First-principles data

## SiGe (Pmma, no. 51), Bi on the Ge site (BiGe) (next to 2 Ge and 2 Si), 1 in 16
PET-MAD-S 1.6 (machine-learned potential) results
substitution energy: 1.4 eV

## Hf2SSe3 (P-3m1), Bi substituting for S, 1 in 6
SevenNet-l3i5+D3(BJ) (machine-learned potential) results
substitution energy: 3.1 eV

## Sn₅SSe₉ (P3m1, no. 156), Sb on the Se site (SbSe) (site 8 of 9), 1 in 27
PET-MAD-S 1.6 (machine-learned potential) results
remark: doubtful: it includes the strain energy of another functional's geometry
substitution energy: 2.2 eV

## W₃MoSi₈ (Pmmm, no. 47), Ge on the Si site (GeSi) (next to 5 Si and 5 W), 1 in 16
DFT (r2SCAN) results
remark: doubtful: it includes the strain energy of another functional's geometry
substitution energy: 0.8 eV